First-principles data

When In2PSb (space group I-42d) is calculated with HISS, the theoretical smallest direct gap is 1.027 eV and the hole mass (harmonic mean over directions) is 0.142 m_e.
When the (010) Ga3BNAs3 surface (space group Cm) (7.3 Å thick film) is calculated with PBEsol, the theoretical smallest direct gap is 1.026 eV.
We ran SCAN on the (110) NaPbIrH6 surface (space group F-43m) (10.4 Å thick film) and found that its theoretical smallest direct gap is 2.419 eV.
We ran r2SCAN on the (11-20) surface of Be2HgZnTe4 (space group P3m1) (6.3 Å film) and found that its theoretical smallest direct gap is 2.038 eV.
When the (110) rutile magnesium fluoride surface (space group P4_2/mnm) (13.1 Å thick film) is calculated with r²SCAN+D4, the theoretical smallest direct gap is 7.008 eV. In the lab, bulk MgF2 (P42/mnm) shows a band gap of 12.0 eV.
When the (001) Pb2HgF6 surface (space group Immm) (12.2 Å thick film) is calculated with HISS+SOC, the theoretical smallest direct gap is 5.087 eV.
When a slab model of the (010) surface of MgHgS2 (thickness ≈ 9 Å, indices referred to the ordered cell, Pb substituted for the outermost Hg) is calculated with HSE06, the theoretical smallest direct gap is 2.407 eV.
When the (100) surface of In5AsSb4 (space group I-4) (5.1 Å film) is calculated with PBEsol, the theoretical smallest direct gap is 0.395 eV.